DFT results

A neutral N monovacancy in Li2TiN2 (P-3m1) (N-rich) was studied in r2SCAN, where its ΔE_f equals 3.1 eV.

A neutral O monovacancy in NiIr2O6 (P321) (O-rich) was studied in r2SCAN, where its ΔE_f equals 3.2 eV.

A neutral Zn monovacancy in YIrZn (Cmcm) (Zn-rich) was studied in r2SCAN, where its ΔE_f equals 1.9 eV.

Within r²SCAN+rVV10, a neutral Zn monovacancy in Ti6PdZn (Pm-3) (Zn-rich) is found to have a ΔE_f of 3.5 eV.

A neutral Mg vacancy in Ag4Mg8ZnAl3Te16 (Pm) (Mg-rich) was studied in r2SCAN, where its ΔE_f equals 3.4 eV.

A neutral N vacancy in Y2AlN3 (Pnma) (N-rich) was studied in r2SCAN, where its ΔE_f equals 2.9 eV.

A neutral Ga monovacancy in La3Ga3V2O12 (Ia-3d) (Ga-rich) was studied in r2SCAN, where its ΔE_f equals 1.7 eV.

Within r2SCAN, a neutral O monovacancy in hafnium pyroarsenate (P21/c) (O-rich) is found to have a ΔE_f of 2.4 eV.

A neutral Co monovacancy in Mn4Co4Ni4GeSi3 (Cmmm) (Co-rich) was studied in r2SCAN, where its ΔE_f equals 0.7 eV.

A neutral Pt monovacancy in Pd4Pt4Ga (I4/mmm) (Pt-rich) was studied in r2SCAN, where its ΔE_f equals 0.7 eV.

A neutral Se monovacancy in LiSr2AlSb2Se (P2/m) (Se-rich) was studied in r2SCAN, where its ΔE_f equals 5.1 eV.

Within r2SCAN, a neutral O monovacancy in Ag3BiAl4O12 (Im-3) (O-rich) is found to have a ΔE_f of 2.4 eV.

Within HSE06+D3, a neutral S monovacancy in TlBi3In7SbS18 (Pm) (S-rich) is found to have a ΔE_f of 0.8 eV.

A neutral N monovacancy in Mn4VN5 (I4/mmm) (N-rich) was studied in r2SCAN, where its ΔE_f equals 0.6 eV.

Within r2SCAN, a neutral Mn monovacancy in Ac3MnSi5 (Fdd2) (Mn-rich) is found to have a ΔE_f of 0.1 eV.

A neutral Sr monovacancy in SrCe2O4 (P63/mmc) (Sr-rich) was studied in r2SCAN, where its ΔE_f equals 0.7 eV.